compound & symmetry & case & theory & remark & result \\
\hline
SrS$_3$ & P$\bar{4}$2$_1$m, no. 113 & phosphorus dopant on a sulfur site, on the 2c site with fractional coordinates (0, 0.5, 0.19) & r2SCAN with HSE06 band edges & further charges may be stable & transition level above valence band (0/-1) 1.09 eV; transition level below conduction band (0/-1) 1.50 eV \\
Be2GeSiP4 & I-4 & Al on Si's site & r2SCAN with HSE06 band edges & - & transition level above valence band (0/-1) 0.06 eV; transition level below conduction band (0/-1) 1.52 eV \\
monoclinic HfO$_2$ & P2$_1$/c, no. 14 & complex of a zirconium dopant on a hafnium site and a calcium dopant on a hafnium site & HSE06 & the host may rearrange around Ca_Hf–Zr_Hf(0) & net spin moment (charge 0) 0 μB \\
ordered MgSnAs$_{1.5}$P$_{0.5}$ & C2, no. 5 & aluminum dopant on a tin site & r2SCAN+rVV10 with HSE06 band edges & - & transition level above valence band (0/-1) 0.04 eV; transition level below conduction band (0/-1) 1.44 eV \\